When Nb2RuWO8 (P-1, #2) is calculated with GGA-PBE, the formation enthalpy is -1.88 eV per atom.
When YTaBr3Cl5 (P1, #1) is calculated with PBE+D3(BJ), the formation enthalpy is -1.66 eV per atom.
We ran PET-MAD-S 1.6 (machine-learned potential) on Na8Tl2Cl7FBr2 (Pm) and found that its formation enthalpy is -1.94 eV per atom.
When cuprite-type Ag2O (Pn-3m, #224) is calculated with SevenNet-0 (machine-learned potential), the formation enthalpy is -0.11 eV per atom. As measured, it has a formation enthalpy of -31.1 kJ/mol (298.15 K).
We ran GGA-PBEsol on RbAu4In2 (I4/mcm, #140) and found that its formation enthalpy is -0.25 eV per atom.
When TiCoPtAl (Pmmm, #47) is calculated with GGA-PBEsol, the formation enthalpy is -0.69 eV per atom.
We ran GGA-PBE on PtNi2Cu2Al5 (P3m1, #156) (remark: doubtful: it includes the strain energy of another functional's geometry) and found that its formation enthalpy is -0.43 eV per atom.
When HfTa3O8 (Pmmm, #47) is calculated with GGA-PBEsol, the formation enthalpy is -2.82 eV per atom.
We ran GGA-PBE on WHfO4 (P-421m, #113) and found that its formation enthalpy is -2.51 eV per atom.
We ran GGA-PBEsol on Pb3Se2Te (Immm, #71) (remark: doubtful: it includes the strain energy of another functional's geometry) and found that its formation enthalpy is -0.45 eV per atom.
When In2PSb (R3m) is calculated with PET-OMat-S (machine-learned potential), the formation enthalpy is -0.12 eV per atom.
We ran MACE-MPA-0 (machine-learned potential) on Co3NiPtCu3Al8 (Pmm2, #25) and found that its formation enthalpy is -0.51 eV per atom.
When Ca3Ag3AsP2 (P-62m, #189) is calculated with PET-MAD-S 1.6 (machine-learned potential), the formation enthalpy is -0.89 eV per atom.
We ran GGA-PBEsol on PtPdGeSi (Pmc21, #26) and found that its formation enthalpy is -0.59 eV per atom.
When Y2PBr2Cl (P4/mmm, #123) is calculated with GGA-PBEsol, the formation enthalpy is -1.67 eV per atom.
We ran PBE+D3 on Mg2Zn3CdO6 (Cm, #8) and found that its formation enthalpy is -1.92 eV per atom.